Crystal  Space group  Case  Method  Result
Ru3IrO8  Cmmm  +2% biaxial strain in the (010) plane  PBEsol  near-Fermi-level density of states (DOS, window half-width ≈ 0.4 eV) 0.576 states/eV per atom
TiTaC2  P2/m  under uniaxial strain of +0.75% in the [001] direction  PBEsol  near-Fermi-level density of states (DOS, window half-width ≈ 0.4 eV) 0.286 states/eV per atom; E(ε) − E(0) 0.871 meV atom⁻¹; tension-positive uniaxial stress 3.660 GPa